A (101)-oriented surface of TiAu4 (I4/m, no. 87) (16.9 Å film) was studied in PET-OMat-S (machine-learned potential), where its γ_surf equals 1.35 J/m^2. Within HSEsol, a (11-20)-oriented surface of TiZnGa (P-6m2, no. 187) (8.4 Å film) is found to have a DOS within ~0.2 eV of EF of 0.458 states/eV per atom. ordered CdS0.25Se0.5Te0.25 (Amm2, no. 38) was studied in r2SCAN, where its bulk modulus B equals 50 GPa. Within r2SCAN, Ru4Co3NiAl8 (I4/mmm) is found to have a ΔEf of -0.70 eV/atom. Within r2SCAN, CoSb2-type rhodium diphosphide is found to have a ΔEf of -0.74 eV/atom. Within HSEsol, a (001)-oriented surface of KHSe3 (P-1, no. 2) (12.6 Å film) is found to have a theoretical direct gap Eg,dir of 1.943 eV. A neutral native Ca interstitial in Ca2Mg5Y (I4/mmm, no. 139) (32-atom cell, from the pure elements) was studied in r2SCAN, where its ΔEf equals 1.55 eV. Within PBEsol, Sr3Ta4O12 (Im-3, no. 204) (remark: doubtful) is found to have a DOS within ~0.4 eV of EF of 0.159 states/eV per atom. Within PBEsol, a neutral Ne interstitial in K3YCl6 (R-3, no. 148) (30-atom cell) (remark: doubtful: the cell, or its vacuum, may be too small for this result) is found to have a theoretical largest gap near EF of 5.134 eV and a theoretical E_LUMO − E_HOMO of 5.134 eV. A neutral H interstitial in ordered Mg0.4Cd0.6S0.6Te0.4 (Cm, no. 8) (30-atom cell, from the pure elements) was studied in PBEsol, where its ΔEf equals 0.84 eV. Within OFR2, a neutral O interstitial in Mg7Au (Fm-3m, no. 225) (64-atom cell) (remark: doubtful) is found to have a DOS within ~0.4 eV of EF of 0.450 states/eV per atom. Within r2SCAN, substitutional Ru on the Fe site in Y2Fe2CSn2 (C2/m, no. 12) (1 in 8) is found to have a DOS within ~0.4 eV of EF of 0.545 states/eV per atom. A neutral Au antisite on the Sc site in MgScAu2Si2 (P-6m2, no. 187) (24-atom cell) was studied in SCAN, where its DOS within ~0.4 eV of EF equals 0.285 states/eV per atom. Within PBEsol, LiFeSn2O6 (R3, no. 146) is found to have an orientationally averaged effective hole mass (harmonic average) of 1.893 m₀ and a largest single-site spin moment (m_max) of 3.951 μB. A neutral Se vacancy defect (site 4 of 7) in Mg2Cd4ZnSe7 (R3m, no. 160) (42-atom cell, from the pure elements) was studied in r2SCAN+D4 (remark: doubtful: it includes the strain energy of another functional's geometry), where its ΔEf equals 3.24 eV. Within r2SCAN+SOC, a neutral Ir vacancy (site 2 of 2) in BaIr (P63/mmc) (32-atom cell, Ir-rich) (remark: doubtful: it includes the strain energy of another functional's geometry) is found to have a ΔEf of 1.58 eV.